Simulation summary

When TlYTe2 (R-3m, rhombohedral) is calculated with r2SCAN+rVV10, the mass density is 6.68 g/cm^3, the E_hull (compound itself excluded from the hull) is -53 meV per atom and the crystal binding energy relative to isolated atoms is 4.17 eV/atom. Measurements on TlYTe2 (R-3m) find a density of 6.49 g/cm³ (α-NaFeO2 type, X-ray density).
When Zn3Be2S5 (C2) is calculated with ensemble Monte Carlo (on r2SCAN's valleys corrected by HSE06), the percentage fall in electron velocity from its maximum on doubling the field is 15 %, the electron peak velocity v_peak is 1.39 10⁷ cm/s, the E-field to attain 90% of max. electron velocity is 130 kV/cm, the longitudinal electron mobility (∥ E, Monte Carlo) is 220 cm2/V·s, the average energy per electron in an electric field of 100 kV/cm is 0.091 eV and the mean electron velocity over the first 50 nm of travel (E = 100 kV/cm) is 1.08 10⁷ cm/s.
We ran r2SCAN on Pb2MgWO6 (Pa-3) and found that its formation energy per atom is -2.09 eV/atom.
When La2PbSe (P4/mmm) is calculated with r2SCAN with the coupling to phonons, the linear specific heat coefficient at the r2SCAN level is 2.19 mJ/(mol K²).
When W6O15N (Pm, monoclinic) (wavelength: 555, thickness: 200) is calculated with r2SCAN, for the best-conducting or the mean polarisation, the Epl of the lowest plasmon mode (best-conducting or average polarization) is 2.23 eV.
We ran isotropic Eliashberg theory in r2SCAN on ScPt2Si (Cmcm) and found that its r2SCAN-based critical temperature within the isotropic Migdal–Eliashberg formalism is 0.0 K.
We ran PET-OMAD, anharmonic (SCPH), on a structure that the potential relaxed and DFT didn't on Ag2HgGeSe3S (Cm, monoclinic) (temperature: 300) and found that its degree of anharmonicity σ at 300 K from SCPH with a machine-learning interatomic potential, neglecting zero-point vibrations is 0.34.
We ran r2SCAN+rVV10 on K2(NO3)(N3) (Pca2_1, orthorhombic) and found that its formation energy per atom is -0.72 eV/atom.
When Mg2HgCdS4 (P-42m) is calculated with r2SCAN, the V/N is 24.0 Å^3/atom.
We ran Ziman's formula (on r2SCAN's electron-phonon coupling, with PBEsol's spin-orbit correction) on Hf3Al7Si2 (I-4m2) (spin-orbit: if heavy) and found that its temperature coefficient of the phonon-limited resistivity at 300 K (r2SCAN, with any spin-orbit correction) is 0.399 % per K.
We ran r2SCAN+rVV10 on (NO)(AsF6) (I2_13, cubic) and found that its mass density is 3.27 g/cm^3, its E_hull (compound itself excluded from the hull) is -72 meV per atom and its crystal binding energy relative to isolated atoms is 3.58 eV/atom.
We ran r2SCAN, from the Fermi surface on PaNi3 (P6_3/mmc, hexagonal) and found that its directionally averaged Drude plasma energy is 3.61 eV.
We ran r2SCAN+rVV10 on Hf3ZrBe2Ge2Te2 (P-6m2, hexagonal) and found that its V/N is 18.2 Å^3/atom.
When Pt4HgZn3 (P4/nmm, tetragonal) is calculated with r2SCAN, the net spin moment is 0.00 μB/atom.
We ran r2SCAN on ZnAl2TiN4 (Pc, monoclinic) and found that its computed smallest direct gap is 3.58 eV.
When Y6Cu11O24 (P-1, triclinic) is calculated with r2SCAN+U, the phonon mean free path at 50% cumulative lattice thermal conductivity at 300 K (BTE, r2SCAN+U) is 88.6 nm, the four-phonon scattering fraction for heat-carrying modes at 300 K from the Boltzmann transport equation with r2SCAN+U is 2.9 % and the gain in phonon thermal conductivity at 300 K with a single isotope per element (r2SCAN with a Hubbard U) is 0.5 %.
When Y2AsSe (R-3m, rhombohedral) is calculated with r2SCAN, the computed bandgap energy is 0.00 eV.
We ran strained cells' stresses (r2SCAN) on scheelite-type BiAsO4 (temperature: 900, bands: hse06, carriers: electrons, doping: 19) and found that its longitudinal modulus CL as entered in AMSET is 200 GPa.
We ran HSE06 on Sr2Mg2CrH8 (R-3m, rhombohedral) and found that its computed smallest direct gap is 0.97 eV and its computed band gap with SOC is 0.90 eV.
We ran r2SCAN+U on Cd3MnO4 (Cmmm) and found that its mass density is 7.55 g/cm^3, its E_hull (compound itself excluded from the hull) is 19 meV per atom and its total density of states (TDOS) at EF is 0.03 per eV per atom.
We ran r2SCAN on the (02-21) surface of Li2CN2 (R-3) and found that its specific surface energy is 0.51 J m⁻².
When K5Cu7O6 (Immm, orthorhombic) (temperature: 300) is calculated with Boltzmann equation in PET-MAD, on a structure that the potential relaxed and DFT didn't, the direction-averaged lattice thermal conductivity at 300 K from the phonon BTE with a machine-learning interatomic potential is 0.73 W/(m·K), the phonon thermal conductivity in the direction of highest conductivity at 300 K from Boltzmann transport calculations with an ML potential is 0.92 W/(m·K), the smallest eigenvalue of κ_lat (ML potential, phonon BTE, T = 300 K) is 0.63 W/(m·K), the ratio of maximum to minimum directional lattice thermal conductivity at 300 K from the Boltzmann transport equation with a machine learning interatomic potential is 1.45, the isotopically pure mean κL at 300 K (MLIP, BTE) is 0.73 W/(m·K) and the average fractional linewidth Γ/ω at T = 300 K from the phonon BTE with an ML potential is 4.07 %.
When the (010) surface of Pb2TeS (Pmn2_1, orthorhombic) is calculated with r2SCAN, the specific surface energy is 0.18 J m⁻².
When DyGa3 (R-3m) is calculated with r2SCAN, the mass density is 8.17 g/cm^3, the E_hull (compound itself excluded from the hull) is 10 meV per atom and the total density of states (TDOS) at EF is 0.27 per eV per atom.
We ran r2SCAN+U on PrMoO3 (Pnma, orthorhombic) and found that its shear modulus G is 70 GPa and its tensile modulus is 186 GPa.
When La3Rh9SiB5 (P-6m2) is calculated with r2SCAN, the V/N is 14.2 Å^3/atom.
We ran PBEsol on TiNbRu2 (P4/mmm, tetragonal) and found that its mass density is 9.65 g/cm^3, its E_hull (compound itself excluded from the hull) is 26 meV per atom and its total density of states (TDOS) at EF is 0.78 per eV per atom.
When NiPt2Sn4 (R-3m, rhombohedral) is calculated with r2SCAN, the V/N is 20.3 Å^3/atom.
We ran r2SCAN on In2Ta4O11 (R-3c, rhombohedral) and found that its computed smallest direct gap is 1.48 eV.
We ran AMSET without the carriers' screening of phonons (r2SCAN's bands fitted to HSE06's, with spin-orbit coupling) on Ag2AuSn5P6 (I-42m, tetragonal) (temperature: 900, bands: hse06, carriers: electrons, doping: 19) and found that its Seebeck coefficient calculated with AMSET at 900 K and an electron concentration of 10¹⁹ cm⁻³ is -415 μV K⁻¹, its n-type PF_max at 900 K calculated with AMSET is 36.2 μW/(cm K²), its AMSET power factor at 900 K and optimal electron doping along the most favourable axis is 39.8 μW/(cm K²), its ratio of the maximum n-type power factor along the best axis to the worst-axis power factor at the same carrier concentration (AMSET, 900 K) is 1.2 and its peak dimensionless figure of merit for electron carriers at 900 K with an assumed phonon thermal conductivity κph is 1.98.
We ran r2SCAN on NiSiP (P2_13, cubic) and found that its V/N is 14.0 Å^3/atom.
We ran G0W0 from r2SCAN on Sn3AsTe2 (P-3m1, trigonal) (start: r²SCAN) and found that its τe at 2 eV (G₀W₀) is 15.6 fs, its electron λ_inel (2 eV, G₀W₀) is 17.7 nm, its inelastic lifetime τ of 2 eV holes in the G0W0 approximation is 7.3 fs, its G0W0 hole inelastic mean free path at 2 eV is 5.8 nm and its electron λ_inel (5 eV, G₀W₀) is 2.7 nm.